Simulation summary

With GLLB-SC, we obtain for Mg2HgZnS4 (P3m1) a hole mass (harmonic mean over directions) of 0.536 m_e.
With rVV10, we obtain for rhombohedral MoV$_{2}$S$_{6}$ (#148) (constrained to the MoSn$_{2}$S$_{6}$ lattice) a density of states within about 0.2 eV of the Fermi level of 0.699 states/eV per atom, a spin polarisation near the Fermi level of 99.64 % and a largest spin moment on one atom of 1.632 μB.